crystal & system & method & remark & thermodynamically stable charge state at EF = E_VBM of orthorhombic HfO2 [e] & stable charge q for EF at the CBM of orthorhombic HfO2 [e] \\
\hline
NH-decorated O vacancy near the interface of orthorhombic HfO2(100) on an amorphous SiO2 layer & 0.3 Å from interface 1, on the orthorhombic HfO2 side & TASK & one site in one model; shallow levels aren't counted; the passivant doesn't stay bonded at the defect; includes a wider rearrangement of the stack; its depth differs with its charge & 3 & 0.00 \\